Computed values

r2SCAN meta-GGA gives the K6BaTh6F30(10-11) surface (space group No. 148) a specific surface energy of 0.55 J m-2.
r2SCAN meta-GGA gives the (010) CrTa$_5$S$_4$ surface (space group No. 39) a specific surface energy of 0.11 J m-2.